Hf4NiP (P4/mcc), (101) surface, 4.0 Å film
functional: PBEsol
average nearest-neighbor distance: 2.586 Å
slab thickness between the outermost nuclei: 2.579 Å
closest atom–atom distance: 2.409 Å

Ba<sub>2</sub>O<sub>4</sub>Sn (I4/mmm), (001) surface, film thickness 6.7 Å
functional: PBE
average nearest-neighbor distance: 2.313 Å
slab thickness between the outermost nuclei: 4.145 Å
closest atom–atom distance: 2.072 Å

MoSeTe<sub>3</sub>Ti, nanosheet
functional: PBE
average nearest-neighbor distance: 2.658 Å
z<sub>max</sub> − z<sub>min</sub> of the atomic positions: 3.830 Å
lattice parameter along the a axis: 6.617 Å
b-axis length: 12.69 Å
mean bond length at the Se site for 3-fold coordination: 2.532 Å
mean bond length at the Te site for 3-fold coordination: 2.795 Å

β-HgS, (110) surface, film thickness 4.2 Å
functional: PBEsol
average nearest-neighbor distance: 2.460 Å
slab thickness between the outermost nuclei: 2.448 Å
closest atom–atom distance: 2.460 Å

GeO<sub>4</sub>Si (C222<sub>1</sub>), (110) surface, film thickness 10.2 Å
functional: PBE
average nearest-neighbor distance: 1.667 Å
slab thickness between the outermost nuclei: 6.911 Å
closest atom–atom distance: 1.630 Å

Cd2AsCl (P3m1), (11-20) surface, 6.6 Å film
functional: PBEsol
average nearest-neighbor distance: 2.552 Å
slab thickness between the outermost nuclei: 5.098 Å
closest atom–atom distance: 2.503 Å

Al<sub>2</sub>Si<sub>2</sub>Sr (P-3m1), (11-20) surface, film thickness 4.2 Å
functional: PBE
average nearest-neighbor distance: 2.604 Å
slab thickness between the outermost nuclei: 2.381 Å
closest atom–atom distance: 2.462 Å

Cu<sub>2</sub>LiP<sub>2</sub> (I4/mmm), (100) surface, film thickness 7.8 Å
functional: PBE
average nearest-neighbor distance: 2.318 Å
slab thickness between the outermost nuclei: 6.126 Å
closest atom–atom distance: 2.147 Å

monoclinic GaAlO3 (C2/m), (100) surface, 17.5 Å film
functional: PBEsol
average nearest-neighbor distance: 1.847 Å
slab thickness between the outermost nuclei: 15.71 Å
closest atom–atom distance: 1.811 Å

C54 Si<sub>2</sub>Ti, (010) surface, film thickness 4.1 Å
functional: PBE
average nearest-neighbor distance: 2.483 Å
slab thickness between the outermost nuclei: 3.081 Å
closest atom–atom distance: 2.456 Å

CuGaO<sub>2</sub> (Pna2<sub>1</sub>), (100) surface, film thickness 13.3 Å
functional: PBEsol
average nearest-neighbor distance: 1.862 Å
slab thickness between the outermost nuclei: 11.52 Å
closest atom–atom distance: 1.801 Å

AgIrRu<sub>2</sub> (Pmmm), (110) surface, film thickness 4.5 Å
functional: PBE
average nearest-neighbor distance: 2.577 Å
slab thickness between the outermost nuclei: 2.718 Å
closest atom–atom distance: 2.461 Å

YGa2 (P6/mmm), (11-20) surface, 8.5 Å film
functional: PBE
average nearest-neighbor distance: 2.718 Å
slab thickness between the outermost nuclei: 6.854 Å
closest atom–atom distance: 2.482 Å

cubic CNb, (001) surface, film thickness 13.5 Å
functional: PBE
average nearest-neighbor distance: 2.184 Å
slab thickness between the outermost nuclei: 11.30 Å
closest atom–atom distance: 2.076 Å

CaAgAs (P63/mmc), (11-20) surface, 11.1 Å film
functional: r2SCAN
average nearest-neighbor distance: 2.715 Å
slab thickness between the outermost nuclei: 9.263 Å
closest atom–atom distance: 2.526 Å

GeSe<sub>4</sub>Sn<sub>3</sub>Te<sub>4</sub>, nanosheet
functional: PBEsol
average nearest-neighbor distance: 2.734 Å
z<sub>max</sub> − z<sub>min</sub> of the atomic positions: 3.464 Å
lattice parameter along the a axis: 7.688 Å
mean bond length at the Te site for 3-fold coordination: 2.892 Å

wolframite InO<sub>4</sub>Ta (P2/c), (001) surface, film thickness 7.8 Å
functional: r2SCAN
average nearest-neighbor distance: 1.931 Å
slab thickness between the outermost nuclei: 6.855 Å
closest atom–atom distance: 1.820 Å

β-O<sub>7</sub>Si<sub>2</sub>Y<sub>2</sub>, (110) surface, film thickness 10.8 Å
functional: PBE
average nearest-neighbor distance: 1.746 Å
slab thickness between the outermost nuclei: 9.688 Å
closest atom–atom distance: 1.626 Å

Fe2CoNi (P4/mmm), (110) surface, 4.1 Å film
functional: PBEsol
average nearest-neighbor distance: 2.357 Å
slab thickness between the outermost nuclei: 2.190 Å
closest atom–atom distance: 2.349 Å

Cs2IrCl6 (Fm-3m), (111) surface, 11.7 Å film
functional: PBEsol
average nearest-neighbor distance: 2.595 Å
slab thickness between the outermost nuclei: 8.591 Å
closest atom–atom distance: 2.320 Å

LaYO3 (P21/m), (010) surface, 3.8 Å film
functional: PBEsol
average nearest-neighbor distance: 2.174 Å
slab thickness between the outermost nuclei: 2.412 Å
closest atom–atom distance: 2.104 Å

CGe (P6<sub>3</sub>/mmc), nanosheet, layer count 2
functional: rev-vdW-DF2
average nearest-neighbor distance: 1.862 Å
z<sub>max</sub> − z<sub>min</sub> of the atomic positions: 3.635 Å
mean interlayer spacing ⟨d⟩: 3.612 Å

AsNb (I4<sub>1</sub>md), (100) surface, film thickness 6.9 Å
functional: PBE
average nearest-neighbor distance: 2.564 Å
slab thickness between the outermost nuclei: 5.628 Å
closest atom–atom distance: 2.482 Å

C (R-3m), nanosheet, layer count 5
functional: rev-vdW-DF2
average nearest-neighbor distance: 1.423 Å
z<sub>max</sub> − z<sub>min</sub> of the atomic positions: 13.65 Å
mean interlayer spacing ⟨d⟩: 3.413 Å

HfSSe (R3m), nanosheet, layer count 4
functional: PBE+D3(BJ)
average nearest-neighbor distance: 2.598 Å
z<sub>max</sub> − z<sub>min</sub> of the atomic positions: 21.88 Å
mean interlayer spacing ⟨d⟩: 6.209 Å

C<sub>2</sub>SiTi (P6<sub>3</sub>mc), (11-20) surface, film thickness 4.8 Å
functional: PBE
average nearest-neighbor distance: 1.876 Å
slab thickness between the outermost nuclei: 3.315 Å
closest atom–atom distance: 1.796 Å

GaRu<sub>3</sub> (P6<sub>3</sub>/mmc), (0001) surface, film thickness 4.3 Å
functional: PBEsol
average nearest-neighbor distance: 2.562 Å
slab thickness between the outermost nuclei: 2.441 Å
closest atom–atom distance: 2.515 Å

Al<sub>2</sub>CoCu, thin (110)-oriented layer, t ≈ 10 Å, outermost Al atoms replaced with In
functional: PBEsol
average nearest-neighbor distance: 2.452 Å
z<sub>max</sub> − z<sub>min</sub> of the atomic positions: 9.110 Å
distance from a substituted site to the nearest host atom in the film: 2.559 Å

CaFeCoP2 (I-4m2), (100) surface, 7.6 Å film
functional: PBE
remark: doubtful
average nearest-neighbor distance: 2.301 Å
slab thickness between the outermost nuclei: 6.254 Å
closest atom–atom distance: 2.106 Å

TaN (P-62m), (10-11) surface, 4.9 Å film
functional: PBEsol
average nearest-neighbor distance: 2.016 Å
slab thickness between the outermost nuclei: 4.186 Å
closest atom–atom distance: 1.988 Å

Mg<sub>2</sub>N<sub>4</sub>SiSn (I-4), (100) surface, film thickness 11.8 Å
functional: PBEsol
average nearest-neighbor distance: 1.869 Å
slab thickness between the outermost nuclei: 10.86 Å
closest atom–atom distance: 1.727 Å

Bi<sub>2</sub>GeTe<sub>4</sub> (R-3m), nanosheet, 1-layer slab
functional: rev-vdW-DF2
average nearest-neighbor distance: 3.038 Å
z<sub>max</sub> − z<sub>min</sub> of the atomic positions: 11.08 Å
lattice parameter along the a axis: 4.334 Å